Task: estimate the ωB97M-V//ωB97X-D3(BJ) result for gaseous ZrCpBr2 (name: dibromo(cyclopentadienyl)zirconium).
Answer: Zr 4d share of the orbital emptied by vertical ionization 77 %, Zr 5s share of the orbital emptied by vertical ionization 14 %, C 2p share of the orbital emptied by vertical ionization 4 % and root-mean-square radius of the orbital emptied by vertical ionization 1.6 Å

Task: estimate the ωB97M-V//ωB97X-D3(BJ) result for gaseous ZrH3 (name: zirconium trihydride).
Answer: Zr 4d share of the orbital emptied by vertical ionization 70 %, Zr 5s share of the orbital emptied by vertical ionization 24 %, share of the orbital emptied by vertical ionization that lies outside the free atoms' occupied shells 5 % and root-mean-square radius of the orbital emptied by vertical ionization 1.5 Å

Q: What does ωB97M-V//ωB97X-D3(BJ) give for gaseous Zr(NEtMe)3 (name: tris(ethylmethylamido)zirconium)?
A: The Zr 4d share of the orbital emptied by vertical ionization is 60 %, the Zr 5s share of the orbital emptied by vertical ionization is 28 %, the share of the orbital emptied by vertical ionization that lies outside the free atoms' occupied shells is 5 % and the root-mean-square radius of the orbital emptied by vertical ionization is 1.8 Å.